Computed values

Task: estimate the DFT-r2SCAN result for the Zn atom at the [1-210]-axis symmetric tilt grain boundary on the (10-13) plane of hcp Ru (energetically preferred site, 0.67 nm² of boundary area per solute atom).
Answer: distance between the zinc solute and its closest ruthenium neighbor 2.52 angstrom, net Bader charge of the Zn solute 0.28 e and volume of the Voronoi polyhedron around the Zn solute 14.3 Å3